Calculated properties

DFT (r2SCAN) predicts that Si at a Σ = 7 (0001) twist boundary in hcp Ru (area per solute atom of 1.33 nm²) (remark: not checked against measurements) has a surface segregation energy from a substitutional site in bulk Ru, solute at its most stable site on either fracture surface (negative if bound) of -1.18 eV.
DFT (r2SCAN) predicts that zinc at the coincidence-lattice interface between Ru(0001) and the Si-terminated (111) face of cubic 3C-SiC (Γ = 1/0.76 atoms/nm², 4:3 interface supercell, twisted by 30°, SiC lattice strained 1.4% and 1.4%) (remark: not checked against measurements; an idealized interface, with no sites tried inside the SiC) has an E_seg^FS, solute from a bulk substitutional site in Ru to the Ru fracture surface (negative = binding) of -1.33 eV.
DFT (r2SCAN) gives W-segregated Ru(0001)/TiN(001) coincidence interface (Γ = 1/1.01 atoms/nm², 16:11 interface supercell, twisted by 4.3°, TiN lattice strained 3.1% and -0.2%) (remark: not checked against measurements; an idealized interface, with no sites tried inside the TiN) an E_seg^FS, solute from a bulk substitutional site in Ru to the Ru fracture surface (negative = binding) of -0.46 eV.
DFT (r2SCAN) predicts that Mg at the coincidence interface of Ru(0001) with β-Si3N4(0001) (one solute atom per 1.58 nm², matched at 25:3 surface cells, rotated by 30°, Si3N4 strained by 2.6% and 2.6%) (remark: not checked against measurements; an idealized interface, with no sites tried inside the Si3N4; includes a transfer of charge that parted faces wouldn't have) has a ΔE_seg (free surface) for a solute moving from a bulk Ru substitutional site onto the Si3N4 fracture surface, negative if bound of -1.91 eV.
DFT (r2SCAN) gives W at the Ru(0001)/Ta-terminated WC-type TaN(0001) coincidence interface (Γ = 1/1.01 atoms/nm², 16:13 interface supercell, twisted by 13.9°, TaN lattice strained 2.2% and 2.2%) (remark: not checked against measurements; an idealized interface, with no sites tried inside the TaN; the host has moments that may be an artifact; the conductor would break within itself first) a ΔE_seg (free surface) for a solute moving from a bulk Ru substitutional site onto the TaN fracture surface, negative if bound of 1.67 eV.
DFT (r2SCAN) gives Cl at the coincidence interface of Ru(0001) with Al-terminated α-Al2O3(0001) (Γ = 1/0.76 atoms/nm², 3:1 interface supercell, twisted by 30°, Al2O3 lattice strained -1.6% and -1.6%) (remark: not checked against measurements; an idealized interface, with no sites tried inside the Al2O3; the cell's two interfaces act on each other across the thin layer; a lower structure may exist) a ΔE_seg (free surface) for a solute moving from a bulk Ru substitutional site onto the Al2O3 fracture surface, negative if bound of -4.41 eV.